First-principles data

rev-vdW-DF2 predicts that an ordered monolayer of the silanetriol C6H8O3Si (O-H* + R-Si(OH)3 → O-Si(OH)2R* + H2O, R = phenyl) on α-quartz SiO2(10-10) with 7.6 vicinal silanols per nm² (3.82 molecules per nm², 2 per cell) (remark: not checked against measurements; the silanes aren't cross-linked) has a ΔE_rxn per molecule (vs uncoated surface + gas, negative if favourable) of -0.67 eV and a monolayer formation energy per unit area from the uncoated surface and the gas (negative if favourable) of -2.6 eV/nm².

BEEF-vdW on rev-vdW-DF2 geometries predicts that an ordered monolayer of the amine C6H7N (R-NH2 → RNH2*, R = phenyl) on clean ZrN(100) surface (4.77 molecules per nm², 2 per cell) (remark: not checked against measurements) has a ΔE_rxn per molecule (vs uncoated surface + gas, negative if favourable) of -0.63 eV and a work function of the surface without the monolayer of 2.71 eV.

optB88-vdW on rev-vdW-DF2 geometries gives an ordered monolayer of the amine C12H27N (R-NH2 → RNH2*, R = dodecyl) on clean rutile SnO2 (110) surface (3.11 molecules per nm², 2 per cell) (remark: not checked against measurements; sensitive to the slab's thickness) a ΔE_rxn per molecule (vs uncoated surface + gas, negative if favourable) of -3.15 eV.

BEEF-vdW on rev-vdW-DF2 geometries predicts that an ordered monolayer of the carboxylic acid C9H18O2 (R-COOH → RCOO* + ½ H2, R = octyl) on bare WC(0001), ending in W (4.55 molecules per nm², 1 per cell) (remark: not checked against measurements; a carboxylate has bent over, and binds through its carbon too) has a ΔE_rxn per molecule (vs uncoated surface + gas, negative if favourable) of -1.81 eV.

r2SCAN+rVV10 on rev-vdW-DF2 geometries gives an ordered monolayer of the carboxylic acid C5H10O2 (R-COOH → RCOO* + H*, R = butyl, H* on a surface anion) on clean MgO(100) surface (3.25 molecules per nm², 2 per cell) (remark: not checked against measurements) a ΔE_rxn per molecule (vs uncoated surface + gas, negative if favourable) of -1.91 eV.

optB88-vdW on rev-vdW-DF2 geometries predicts that an ordered monolayer of the sulfonic acid C18H38O3S (R-SO3H → RSO3* + H*, R = octadecyl, H* on a surface anion) on clean AlN(10-10) surface (4.32 molecules per nm², 2 per cell) (remark: not checked against measurements) has a ΔE_rxn per molecule (vs uncoated surface + gas, negative if favourable) of -6.58 eV.

r2SCAN+rVV10 on rev-vdW-DF2 geometries gives an ordered monolayer of the aminosilane C8H21NSi (O-H* + R-SiMe2(NMe2) → O-SiMe2R* + HNMe2, R = butyl) on hydroxylated monoclinic HfO2(001) with 7.6 bridging OH per nm² (2.53 molecules per nm², 2 per cell) (remark: not checked against measurements) a ΔE_rxn per molecule (vs uncoated surface + gas, negative if favourable) of -1.06 eV.

rev-vdW-DF2 gives an ordered monolayer of the amine C12H27N (R-NH2 → RNH2*, R = dodecyl) on (111) face of bare silver (3.97 molecules per nm², 2 per cell) (remark: not checked against measurements) a ΔE_rxn per molecule (vs uncoated surface + gas, negative if favourable) of -1.40 eV, a monolayer formation energy per unit area from the uncoated surface and the gas (negative if favourable) of -5.6 eV/nm² and a work function of the surface without the monolayer of 4.80 eV.

r2SCAN+rVV10 on rev-vdW-DF2 geometries gives an ordered monolayer of the thiol C6H6S (R-SH → RS* + H*, R = phenyl, H* on a surface anion) on adsorbate-free monoclinic ZrO2(001) surface (2.48 molecules per nm², 2 per cell) (remark: not checked against measurements; the surface may rebuild to a lower form) a ΔE_rxn per molecule (vs uncoated surface + gas, negative if favourable) of -2.03 eV.

BEEF-vdW on rev-vdW-DF2 geometries predicts that an ordered monolayer of the silanetriol C12H28O3Si (O-H* + R-Si(OH)3 → O-Si(OH)2R* + H2O, R = dodecyl) on hydroxylated α-Al2O3(1-102) surface, 4.1 terminal OH groups and 4.1 bridging OH groups per nm² (4.11 molecules per nm², 1 per cell) (remark: not checked against measurements; the silanes aren't cross-linked; protons moved, so the layer isn't quite the equation's product) has a ΔE_rxn per molecule (vs uncoated surface + gas, negative if favourable) of -2.08 eV.

BEEF-vdW on rev-vdW-DF2 geometries predicts that an ordered monolayer of C6H6O (R-OH → RO* + H*, R = phenyl, H* on a surface anion) on adsorbate-free β-phase Ga2O3(010) (2.91 molecules per nm², 2 per cell) (remark: not checked against measurements; the uncoated surface has a lower, rebuilt form) has a ΔE_rxn per molecule (vs uncoated surface + gas, negative if favourable) of -1.77 eV.

r2SCAN+rVV10 on rev-vdW-DF2 geometries gives an ordered monolayer of the amine C10H6F17N (R-NH2 → RNH2*, R = 1H,1H,2H,2H-perfluorodecyl) on bare GaN(10-10) (3.04 molecules per nm², 1 per cell) (remark: not checked against measurements; protons moved, so the layer isn't quite the equation's product) a ΔE_rxn per molecule (vs uncoated surface + gas, negative if favourable) of -3.08 eV.